DFT results

Compound & Space group & System & Method & Remark & Result \\
\hline
Ta2MoAlN2 & P4/nmm & Ga substituting for Al, 1 in 8 & r2SCAN+rVV10 & - & D(E) averaged from about 0.4 eV below to about 0.4 eV above EF 0.290 states/eV per atom \\
AsSe & Fm-3m & - & r2SCAN+rVV10 & - & D(E) averaged from about 0.4 eV below to about 0.4 eV above EF 0.539 states/eV per atom \\
La5NO2SeS3 & Cm & - & r²SCAN & - & hole conductivity effective mass (directional harmonic mean) 1.984 m_0; formation energy referenced to the C2/m phases of La5NO2S4 and La5NO2Se4 6.523 meV per atom \\
ScNi2Zn & P4/mmm & (110) surface, 6.6 Å film & GGA-PBEsol & doubtful & D(E) averaged from about 0.2 eV below to about 0.2 eV above EF 0.404 states/eV per atom \\
Hf2SeTe3 & P-3m1 & neutral Hf interstitial, 36-atom cell, from the pure elements & DFT-LDA & doubtful: it includes the strain energy of another functional's geometry & ΔEf -0.72 eV \\
Pd5Au3 & Cmmm & - & EAM (force field) & - & Debye temperature from elastic wave velocities 217.3 K \\
ordered Si0.5Ge0.25Sn0.25 & P2/m & antimony-on-silicon substitution (next to 1 Ge and 3 Si), 1 in 16 & MACE-MPA-0 (machine-learned potential) & - & substitution energy E_sub 0.24 eV \\
CaLa3Rh4Sn8 & Cm & - & PET-OMat-S (machine-learned potential) & - & K0 69 GPa \\